Relaxed structures from a DFT study of these cases:
- MoCl5 adsorbed on a full inhibitor layer of octylphosphonic acid (bound by OctPO3H2 → PC8H18O3* + ½ H2; 5.9 per nm²) on bare Mo(110)
- the reaction [C8H17O3P]H* + MoCl5 → [C8H17O3P]MoCl4* + HCl at a full inhibitor layer of octylphosphonic acid (bound by OctPO3H2 → PC8H18O3* + ½ H2; 5.9 per nm²) on bare Mo(110)
- the reaction MoCl5 → MoCl4* + Cl* at a full inhibitor layer of octylphosphonic acid (bound by OctPO3H2 → PC8H18O3* + ½ H2; 5.9 per nm²) on bare Mo(110)
- MoCl5 adsorbed on a full inhibitor layer of octylphosphonic acid (bound by OctPO3H2 → PC8H18O3* + ½ H2; 5.9 per nm²), less one molecule per cell, on bare Mo(110)
- the reaction [C8H17O3P]H* + MoCl5 → [C8H17O3P]MoCl4* + HCl at a full inhibitor layer of octylphosphonic acid (bound by OctPO3H2 → PC8H18O3* + ½ H2; 5.9 per nm²), less one molecule per cell, on bare Mo(110)
- the reaction MoCl5 → MoCl4* + Cl* at a full inhibitor layer of octylphosphonic acid (bound by OctPO3H2 → PC8H18O3* + ½ H2; 5.9 per nm²), less one molecule per cell, on bare Mo(110)

They can include metastable forms and reference structures, such as a clean host or a free molecule. Learned potentials proposed many of the starting structures, and made any amorphous part.

A slab (C64H144Mo88O24P8), relaxed in r2SCAN+rVV10 with the first 44 atoms held:
328
Lattice="12.9631 0 0 -6.1003 11.8623 0 0 0 35" pbc="T T F"
Mo 6.482 0 6
Mo 9.15 0.539 6
Mo 11.819 1.078 6
Mo 1.525 1.618 6
Mo 4.194 2.157 6
Mo 6.863 2.696 6
Mo 9.532 3.235 6
Mo -0.762 3.774 6
Mo 1.906 4.314 6
Mo 4.575 4.853 6
Mo 7.244 5.392 6
Mo -3.05 5.931 6
Mo -0.381 6.47 6
Mo 2.288 7.01 6
Mo 4.957 7.549 6
Mo 7.625 8.088 6
Mo -2.669 8.627 6
Mo 0 9.166 6
Mo 2.669 9.706 6
Mo 5.338 10.245 6
Mo -4.957 10.784 6
Mo -2.288 11.323 6
Mo 0 0 8.223
Mo 2.669 0.539 8.223
Mo 5.338 1.078 8.223
Mo 8.007 1.618 8.223
Mo 10.676 2.157 8.223
Mo 0.381 2.696 8.223
Mo 3.05 3.235 8.223
Mo 5.719 3.774 8.223
Mo 8.388 4.314 8.223
Mo -1.906 4.853 8.223
Mo 0.763 5.392 8.223
Mo 3.431 5.931 8.223
Mo 6.1 6.47 8.223
Mo 8.769 7.01 8.223
Mo -1.525 7.549 8.223
Mo 1.144 8.088 8.223
Mo 3.813 8.627 8.223
Mo 6.482 9.166 8.223
Mo -3.813 9.706 8.223
Mo -1.144 10.245 8.223
Mo 1.525 10.784 8.223
Mo 4.194 11.323 8.223
Mo 11.815 1.088 10.446
Mo -2.674 8.623 10.437
Mo -2.28 11.338 10.436
Mo 0.396 11.853 10.427
Mo 9.162 0.541 10.468
Mo 1.525 1.62 10.457
Mo 4.186 2.154 10.462
Mo 6.865 2.712 10.453
Mo 9.531 3.246 10.456
Mo -0.76 3.778 10.469
Mo 1.891 4.318 10.46
Mo 4.578 4.847 10.461
Mo 7.239 5.392 10.461
Mo 9.914 5.923 10.452
Mo -0.385 6.476 10.46
Mo 2.289 6.993 10.466
Mo 4.954 7.538 10.505
Mo 7.613 8.09 10.452
Mo 0.01 9.166 10.457
Mo 2.669 9.694 10.454
Mo 5.339 10.227 10.469
Mo -4.959 10.802 10.46
Mo 5.336 1.037 12.512
Mo -3.828 9.743 12.482
Mo 8.076 1.576 12.579
Mo 10.642 2.204 12.633
Mo 0.345 2.665 12.645
Mo 3.04 3.203 12.558
Mo 5.785 3.75 12.648
Mo 8.337 4.269 12.606
Mo -1.926 4.927 12.636
Mo 0.72 5.415 12.647
Mo 6.035 6.451 12.613
Mo 8.806 7.009 12.593
Mo -1.609 7.608 12.566
Mo 3.752 8.603 12.639
Mo -1.055 10.263 12.584
Mo 1.467 10.804 12.602
Mo 4.233 11.3 12.6
Mo 6.868 11.844 12.574
Mo 2.71 0.544 12.721
Mo 3.443 5.84 12.692
Mo 1.176 8.11 12.664
Mo 6.558 9.175 12.732
O 5.627 2.303 14.396
O 6.25 7.821 14.439
O -1.458 8.944 14.393
O 7.802 0.117 14.488
O -3.462 10.97 14.461
O 3.104 2.076 14.552
O 7.013 10.631 14.613
O 8.711 6.791 14.714
O 0.16 2.525 14.833
O 10.571 2.504 14.806
O 0.679 5.463 14.76
O 0.918 8.214 14.816
O 4.143 11.394 14.825
O 3.2 5.392 14.872
O 3.834 8.352 14.874
H 9.275 3.531 15.032
O -2.139 5.344 15.032
O 8.597 4.273 15.072
P 4.438 1.951 15.301
H 8.642 8.347 15.325
H -1.997 11.693 15.263
P 9.386 5.632 15.431
P -4.628 10.556 15.382
P 5.144 7.882 15.507
P -0.425 8.497 15.458
P 2.763 11.487 15.481
H 11.305 0.202 15.581
P -1.12 2.282 15.628
P 1.879 5.234 15.647
H 4.325 5.92 15.631
H 2.862 9.33 15.575
H 1.273 3.187 15.653
H -1.235 6.458 15.655
O 4.578 0.474 15.842
O -4.312 9.126 15.951
O 2.43 10.09 16.086
O 11.838 0.828 16.191
O 5.015 6.469 16.162
O -1.004 7.256 16.225
O 1.784 3.799 16.273
H 0.021 10.616 16.437
H 1.532 0.734 16.532
H 4.576 3.962 16.507
H 5.443 9.957 16.58
H 9.133 1.668 16.666
C 4.507 2.913 16.804
H -0.82 4.29 16.82
H 2.263 7.243 16.835
H 6.76 8.835 16.844
C -0.405 9.681 16.8
C 8.784 0.669 16.938
C 5.674 8.926 16.858
C -4.662 11.559 16.874
H -1.464 9.863 17.006
C -1.156 3.292 17.105
C 1.882 6.259 17.117
H 9.001 7.183 17.072
H 7.714 0.761 17.155
C 9.032 6.094 17.151
H 3.532 2.789 17.278
H 7.991 5.782 17.302
H -5.678 11.472 17.264
H 6.597 2.804 17.372
H 10.749 3.38 17.372
H 0.827 6.394 17.369
H -2.638 11.427 17.643
C 5.616 2.565 17.798
H 1.341 8.98 17.846
H 4.476 11.805 17.896
H 5.605 1.488 18.004
H 0.688 2.656 18.014
C -3.658 11.255 17.99
H 3.71 5.665 18.099
H -2.009 5.768 18.073
C 0.296 9.197 18.069
C 9.528 0.112 18.152
C -0.362 2.759 18.294
C 2.638 5.684 18.314
C 5.2 8.593 18.271
H -3.729 10.199 18.276
C 9.9 5.76 18.358
H 5.274 7.514 18.442
H -0.163 8.261 18.406
H 4.148 8.866 18.409
H 3.004 11.001 18.414
H 2.332 4.647 18.484
H -0.719 1.759 18.562
H 9.675 4.762 18.745
H 2.216 1.327 18.912
H 5.46 4.41 18.898
H 0.604 11.186 18.852
H -3.039 7.792 19.035
H 7.135 9.141 19
H 9.785 2.045 19.076
C 5.396 3.333 19.1
C 2.181 0.272 19.212
H -0.184 4.704 19.184
C 0.229 10.213 19.201
H 5.941 10.413 19.152
C 6.086 9.331 19.269
C 9.453 1.036 19.359
H 4.367 3.154 19.44
H 2.596 7.553 19.377
C -0.477 3.691 19.49
C -3.269 6.804 19.457
H -0.818 10.373 19.481
H 1.159 0.096 19.574
C 2.392 6.496 19.576
H 8.408 1.139 19.671
H -1.528 3.763 19.795
H 1.327 6.444 19.843
H 8.636 6.835 19.753
H 7.382 3.208 19.937
H 4.178 0.315 20.012
H 11.346 0.516 20.237
C 6.351 2.969 20.227
H 2.079 9.661 20.155
C 3.169 0.047 20.35
H 6.321 1.883 20.39
H 1.424 3.309 20.406
H -1.353 6.448 20.351
C 1.02 9.773 20.427
C 10.289 0.545 20.532
H 4.3 6.136 20.476
H -2.898 10.839 20.595
C 0.363 3.269 20.682
C -2.393 6.569 20.68
H 0.684 8.773 20.733
C 5.899 8.952 20.728
C 3.242 6.042 20.751
H 3.912 11.37 20.766
H 0.155 2.22 20.927
H 3.077 4.974 20.942
H 6.073 7.874 20.851
H 4.862 9.132 21.041
H -2.67 5.619 21.155
H -2.148 8.632 21.24
H 7.877 9.601 21.253
H 1.219 11.729 21.31
H 2.834 1.906 21.383
H 6.045 4.763 21.378
H 10.356 2.448 21.531
C 6.012 3.677 21.533
H 6.633 10.801 21.533
C 2.838 0.834 21.612
H 0.291 5.189 21.644
C 6.852 9.73 21.626
C 0.898 10.722 21.609
C -2.449 7.687 21.714
C 10.135 1.401 21.779
H 4.973 3.445 21.807
H 3.072 7.908 21.795
H 1.817 0.589 21.933
C 0.122 4.138 21.908
H -0.16 10.813 21.884
C 2.986 6.839 22.021
H 9.087 1.383 22.099
H -3.484 7.832 22.051
H -0.936 4.07 22.197
H 1.948 6.686 22.348
H 7.963 3.574 22.442
H 4.813 0.882 22.472
H 12.076 1.044 22.638
H -0.523 7.262 22.568
H 2.766 10.245 22.571
C 6.928 3.305 22.691
C 3.801 0.572 22.763
H 6.921 2.214 22.82
H 2.049 3.904 22.821
H 4.967 6.674 22.825
C 1.698 10.281 22.829
C 11.022 0.963 22.936
C -1.553 7.418 22.916
H -2.245 11.354 22.947
C 0.995 3.774 23.098
H 1.419 9.254 23.094
C 6.807 9.338 23.095
H 4.75 11.76 23.146
C 3.936 6.492 23.156
H 7.1 8.285 23.203
H 0.877 2.707 23.325
H 3.878 5.418 23.373
H -1.854 6.474 23.39
H 5.775 9.404 23.465
H -1.206 9.457 23.487
H -4.238 10.191 23.536
H 7.822 0.358 23.751
H 3.395 2.36 23.882
H 6.529 5.054 23.875
H -5.588 11.253 23.867
H 10.923 2.836 23.979
C 6.535 3.967 24.006
C -1.559 8.531 23.955
C -5.252 10.214 23.952
C 1.497 11.186 24.036
C 3.41 1.279 24.054
H 0.781 5.66 24.101
C 10.793 1.771 24.206
H 3.698 8.356 24.187
H 2.382 1.001 24.316
H 5.502 3.689 24.251
C 0.701 4.595 24.346
H -2.589 8.724 24.276
H 0.437 11.174 24.314
C 3.676 7.288 24.427
H 9.751 1.654 24.521
H -0.342 4.435 24.646
H 2.659 7.081 24.783
H 0.34 8.031 24.875
H 5.363 1.265 24.995
H 8.483 3.897 24.957
H 3.411 10.814 24.987
H -0.194 1.511 25.065
C 4.337 0.961 25.217
C 7.453 3.594 25.161
H 2.672 4.441 25.237
H 5.696 7.221 25.209
C -0.697 8.215 25.17
C 2.346 10.796 25.238
C 11.721 1.372 25.345
H 7.457 2.513 25.326
C 7.744 9.804 25.416
H -1.75 11.749 25.425
C 1.627 4.266 25.509
C 4.678 6.991 25.534
H 8.13 8.788 25.533
H 11.59 0.318 25.606
H 2.106 9.786 25.579
H -1.055 7.319 25.683
H 1.535 3.217 25.801
H 4.653 5.934 25.814
H -0.696 9.036 25.89
H 6.741 9.824 25.851
H -4.586 10.47 26.006
H 4.027 1.475 26.13
H 7.141 4.071 26.092
H 2.192 11.478 26.077
H 11.536 1.963 26.244
H 1.406 4.879 26.385
H 4.475 7.579 26.431

A slab (C64Cl5H144Mo89O24P8, net moment 2.8 μB), relaxed in r2SCAN+rVV10 with the first 44 atoms held:
334
Lattice="12.9631 0 0 -6.1003 11.8623 0 0 0 35" pbc="T T F"
Mo 6.482 0 6
Mo 9.15 0.539 6
Mo 11.819 1.078 6
Mo 1.525 1.618 6
Mo 4.194 2.157 6
Mo 6.863 2.696 6
Mo 9.532 3.235 6
Mo -0.762 3.774 6
Mo 1.906 4.314 6
Mo 4.575 4.853 6
Mo 7.244 5.392 6
Mo -3.05 5.931 6
Mo -0.381 6.47 6
Mo 2.288 7.01 6
Mo 4.957 7.549 6
Mo 7.625 8.088 6
Mo -2.669 8.627 6
Mo 0 9.166 6
Mo 2.669 9.706 6
Mo 5.338 10.245 6
Mo -4.957 10.784 6
Mo -2.288 11.323 6
Mo 0 0 8.223
Mo 2.669 0.539 8.223
Mo 5.338 1.078 8.223
Mo 8.007 1.618 8.223
Mo 10.676 2.157 8.223
Mo 0.381 2.696 8.223
Mo 3.05 3.235 8.223
Mo 5.719 3.774 8.223
Mo 8.388 4.314 8.223
Mo -1.906 4.853 8.223
Mo 0.763 5.392 8.223
Mo 3.431 5.931 8.223
Mo 6.1 6.47 8.223
Mo 8.769 7.01 8.223
Mo -1.525 7.549 8.223
Mo 1.144 8.088 8.223
Mo 3.813 8.627 8.223
Mo 6.482 9.166 8.223
Mo -3.813 9.706 8.223
Mo -1.144 10.245 8.223
Mo 1.525 10.784 8.223
Mo 4.194 11.323 8.223
Mo 11.816 1.102 10.442
Mo 4.181 2.15 10.448
Mo 9.546 3.244 10.432
Mo 2.308 6.988 10.437
Mo -2.671 8.609 10.441
Mo 2.67 9.704 10.449
Mo -2.298 11.325 10.417
Mo 0.395 11.848 10.42
Mo 9.147 0.542 10.474
Mo 1.526 1.622 10.451
Mo 6.862 2.711 10.46
Mo -0.759 3.781 10.471
Mo 1.898 4.317 10.456
Mo 4.589 4.853 10.487
Mo 7.243 5.395 10.478
Mo -3.043 5.941 10.474
Mo -0.386 6.463 10.466
Mo 4.959 7.559 10.494
Mo 7.602 8.088 10.458
Mo -0.001 9.151 10.451
Mo 5.338 10.237 10.45
Mo -4.961 10.799 10.454
Mo 5.312 1.014 12.492
Mo 1.149 8.077 12.525
Mo -3.842 9.72 12.497
Mo -1.107 10.254 12.526
Mo 0.009 0.021 12.551
Mo 8.082 1.602 12.556
Mo 0.357 2.686 12.639
Mo 3.055 3.181 12.572
Mo 8.355 4.335 12.586
Mo -1.976 4.909 12.616
Mo 0.798 5.423 12.641
Mo 8.803 7.079 12.627
Mo 3.802 8.632 12.614
Mo 4.203 11.326 12.559
Mo 2.694 0.547 12.724
Mo 10.635 2.247 12.663
Mo 5.715 3.675 12.664
Mo 3.448 5.858 12.668
Mo 6.102 6.505 12.702
Mo -1.544 7.572 12.727
Mo 6.525 9.211 12.746
Mo 1.464 10.757 12.702
O 7.806 0.293 14.409
O 5.562 2.079 14.383
O 1.135 9.187 14.42
O -3.586 10.878 14.447
O 3.059 2.018 14.527
Cl 6.795 4.835 14.537
O 6.216 7.988 14.51
O -1.352 9.158 14.467
O 6.895 10.747 14.529
O -1.815 6.073 14.561
O 4.168 11.737 14.696
O 0.304 2.648 14.811
O 10.759 2.79 14.815
O 0.886 5.637 14.803
O 8.825 6.965 14.783
O 3.803 8.503 14.826
O 3.39 5.414 14.853
H -2.275 11.542 15.199
P 4.372 1.779 15.315
P -0.084 9.002 15.346
H 9.888 4.025 15.43
H 0.146 6.803 15.4
H 8.393 8.291 15.36
P -4.793 10.55 15.376
P 2.817 11.817 15.42
H 11.373 0.383 15.479
P -3.019 6.209 15.52
H 2.954 9.66 15.511
P -0.962 2.431 15.646
H 1.384 3.271 15.608
P 5.095 8.11 15.569
P 2.102 5.301 15.68
H 4.503 6.071 15.73
O 4.378 0.279 15.767
O -4.684 9.119 15.939
O 9.503 4.774 15.966
O -0.074 7.6 15.99
O 11.929 0.953 16.115
O 2.61 10.428 16.071
O 1.9 3.869 16.249
O 4.994 6.738 16.299
H 9.131 2.065 16.495
H 5.606 10.222 16.547
H 0.149 11.057 16.528
H 1.644 0.668 16.66
H 5.179 3.536 16.684
C 8.778 1.078 16.798
H -2.436 8.096 16.801
C -0.108 10.039 16.81
H 7.695 1.185 16.944
C 4.523 2.677 16.855
H 2.533 7.284 16.927
C 5.25 9.267 16.934
C -4.73 11.499 16.9
H 3.527 3.074 17.04
H -0.544 4.335 16.987
C -2.781 7.093 17.059
H -1.167 10.07 17.092
C -0.931 3.335 17.186
C 2.157 6.287 17.169
H 4.193 9.435 17.159
H -5.76 11.542 17.257
H 9.155 7.213 17.429
H 10.982 3.461 17.473
H 1.113 6.42 17.461
H -0.974 6.142 17.798
H 1.77 9.569 17.802
H -2.796 11.053 17.786
H 10.513 0.487 17.943
H 4.599 0.847 18.035
C 0.705 9.553 18.018
C -3.854 10.899 18.012
C 9.435 0.582 18.088
H 6.052 1.829 18.144
C 4.961 1.875 18.092
H 0.889 2.57 18.093
H 3.941 5.465 18.128
H -4.012 9.82 18.062
C -1.947 6.466 18.174
H 0.457 8.514 18.23
H 6.994 8.959 18.189
C -0.176 2.653 18.332
C 5.91 8.861 18.25
H 2.965 11.442 18.317
C 2.891 5.663 18.355
H -0.553 1.634 18.456
H -2.468 5.574 18.536
H 5.714 7.805 18.455
H 2.425 4.7 18.583
H -1.091 8.25 19.031
H 9.505 2.51 19.056
Cl 7.226 4.252 19.116
H 0.745 11.445 19.063
C 0.421 10.412 19.246
H 5.577 10.773 19.216
C 9.138 1.498 19.261
H 3.332 2.506 19.348
C -1.751 7.439 19.334
H 2.198 0.702 19.392
H 8.053 1.608 19.363
C 4.43 2.523 19.367
H 4.72 3.575 19.387
H 4.254 9.642 19.379
C 5.351 9.713 19.397
H -0.664 10.467 19.405
C -4.195 11.509 19.368
H 0.051 4.423 19.546
H 3.499 7.394 19.502
H -5.285 11.497 19.495
C -0.359 3.41 19.64
C 2.776 6.571 19.576
H 1.786 7.042 19.579
H -2.704 7.913 19.555
H -1.433 3.538 19.829
Cl 8.102 7.186 20.006
H 2.164 9.823 20.382
H 10.805 0.958 20.514
H -0.16 6.57 20.533
H -3.876 9.718 20.517
C 1.075 9.873 20.512
C -3.572 10.771 20.547
H -2.479 10.767 20.458
C 9.709 0.988 20.572
C 4.938 1.84 20.626
H 6.034 1.793 20.584
C -1.236 6.784 20.612
H 4.59 0.801 20.653
H 1.363 2.689 20.723
H -1.727 5.814 20.743
H 0.748 8.838 20.661
H 3.29 11.812 20.724
C 0.271 2.709 20.835
C 5.854 9.297 20.771
H 6.942 9.388 20.802
H -0.046 1.658 20.853
H 2.213 5.019 20.938
H 3.939 5.332 20.902
C 2.961 5.823 20.886
H 5.649 8.23 20.914
Mo 7.6 5.31 21.182
H 9.666 2.85 21.641
H -1.125 8.632 21.74
H 1.158 11.695 21.667
C 9.285 1.832 21.764
H 8.187 1.923 21.767
C 0.734 10.687 21.755
H -0.354 10.829 21.798
H 2.454 0.562 21.925
C 4.523 2.56 21.901
H 3.43 2.663 21.931
H 4.913 3.583 21.877
C -1.517 7.615 21.857
H -2.604 7.721 21.949
H 4.179 10.01 21.93
C 5.275 10.065 21.948
H 5.526 11.13 21.865
H -5.073 11.411 21.94
C -3.977 11.378 21.883
H 1.932 7.342 22.008
C 2.827 6.717 22.109
H 3.678 7.409 22.145
H -1.193 3.407 22.244
C -0.1 3.366 22.157
H 0.233 4.411 22.151
Cl 9.237 5.198 22.801
Cl 6.061 5.845 22.799
H 2.281 9.899 23.045
H -2.348 10.575 23.045
H 10.838 1.241 23.13
C 9.741 1.268 23.104
H 6.095 1.735 23.11
C -0.976 6.989 23.137
H 0.121 7.02 23.141
H 0.762 9.041 23.132
H -3.79 9.588 23.066
C 1.193 10.044 23.059
C -3.443 10.629 23.095
H 9.418 0.222 23.176
H 4.584 0.861 23.219
C 5.008 1.872 23.168
H -1.244 5.929 23.156
H 0.201 1.591 23.337
H 1.57 2.683 23.335
C 5.788 9.518 23.276
H 6.885 9.532 23.274
C 0.473 2.655 23.373
H 3.553 5.18 23.423
H 1.813 5.371 23.446
C 2.757 5.93 23.41
H 5.513 8.461 23.355
H 8.136 2.13 24.246
H 1.252 11.843 24.233
C 9.228 2.039 24.314
H 9.602 3.064 24.278
H -2.612 7.657 24.336
C 0.797 10.849 24.289
H -0.285 11.021 24.266
H 2.578 0.454 24.424
C 4.667 2.635 24.442
H 5.138 3.622 24.401
C -1.518 7.655 24.392
H -1.215 8.708 24.407
H -4.959 11.323 24.444
C -3.864 11.274 24.409
H 5.577 11.316 24.437
H 3.586 2.817 24.474
H 4.174 10.277 24.466
C 5.269 10.266 24.494
C 2.874 6.807 24.648
H 3.794 7.398 24.575
H -1.1 3.224 24.717
C -0.004 3.252 24.69
H 0.267 4.312 24.724
H 2.052 7.531 24.661
C 9.611 1.397 25.64
C 1.172 10.182 25.605
C -3.348 10.544 25.64
H 9.227 0.377 25.717
H 6.182 1.745 25.717
C 5.101 1.91 25.709
H -1.463 5.939 25.708
H 0.011 6.906 25.742
C -1.079 6.962 25.673
H 0.654 9.228 25.725
H -3.699 9.51 25.661
H 2.245 9.978 25.658
H -2.255 10.513 25.653
H 4.619 0.933 25.791
H 10.698 1.345 25.751
C 5.738 9.662 25.809
H 0.288 1.475 25.902
C 0.562 2.535 25.908
H 1.654 2.59 25.924
C 2.883 6.004 25.941
H 5.414 8.623 25.902
H 6.829 9.671 25.879
H 3.737 5.321 25.965
H 1.977 5.399 26.037
H 9.22 1.968 26.484
H 0.91 10.813 26.457
H 4.847 2.483 26.603
H -1.442 7.486 26.56
H -3.678 11.031 26.56
H 5.345 10.214 26.666
H 0.192 2.97 26.838
H 2.946 6.65 26.819
